Simulation summary

## wurtzite AlN (P63mc), Ge on Al's site next to Zn on Al's site, charge 0
DFT (r2SCAN) results
remark: such values missed their lab check
initial-state N 1s binding-energy shift from the perfect crystal (one atom 3.4 Å from the defect's centre): -0.49 eV

## wurtzite gallium nitride (P6$_{3}$mc, no. 186), aluminum-on-gallium substitution next to beryllium in an interstitial position (Al$_{Ga}$–Be$_{i}$), in the q = +2 charge state
DFT (r2SCAN) results
remark: such values missed their lab check
initial-state N 1s binding-energy shift from the perfect crystal (mean over 2 atoms 1.4 Å from the defect's centre): 1.30 eV
initial-state N 1s binding-energy shift from the perfect crystal (one atom 2.5 Å from the defect's centre): 0.56 eV
initial-state N 1s binding-energy shift from the perfect crystal (one atom 2.7 Å from the defect's centre, the lower in value of 2 sorts there): 0.52 eV
initial-state N 1s binding-energy shift from the perfect crystal (one atom 2.7 Å from the defect's centre, the higher in value of 2 sorts there): 1.42 eV
initial-state N 1s binding-energy shift from the perfect crystal (one atom 3.0 Å from the defect's centre): 0.77 eV
initial-state N 1s binding-energy shift from the perfect crystal (mean over 2 atoms 3.8 Å from the defect's centre): 0.79 eV

## sinoite (disilicon dinitride oxide), phosphorus-on-silicon substitution next to a phosphorus-on-silicon substitution (PSi–PSi), in the q = 0 charge state
DFT (r2SCAN) results
remark: such values missed their lab check
initial-state N 1s binding-energy shift from the perfect crystal (one atom 1.4 Å from the defect's centre): -1.32 eV
initial-state N 1s binding-energy shift from the perfect crystal (one atom 1.7 Å from the defect's centre): 0.19 eV
initial-state O 1s binding-energy shift from the perfect crystal (one atom 1.9 Å from the defect's centre): 0.36 eV
initial-state N 1s binding-energy shift from the perfect crystal (one atom 2.1 Å from the defect's centre): 0.12 eV
initial-state Si 2p binding-energy shift from the perfect crystal (one atom 2.4 Å from the defect's centre): 0.29 eV
initial-state Si 2p binding-energy shift from the perfect crystal (one atom 2.7 Å from the defect's centre): -0.54 eV